DFT results

RPBE predicts that the (0 0 1) WReAlSi surface (P4/nmm, tetragonal) (slab: large) has an adsorption energy of H by RPBE of -0.33 eV.